First-principles data

compound & case & theory & remark & surface energy [J/m²] \\
\hline
the (101) surface of tetragonal (P42/nmc) Hf0.5Zr0.5O2 & indexed on the primitive cell, with water at a chemical potential of -1.5 eV from a free molecule's energy at 0 K, lowest termination found & r2SCAN+rVV10 & this method missed its lab check & 1.40 \\
the (100) surface of polar orthorhombic (Pca21) HfO2 & polar axis c, with water at a chemical potential of -1.0 eV from a free molecule's energy at 0 K, lowest termination found & r2SCAN+rVV10 & this method missed its lab check & 1.22 \\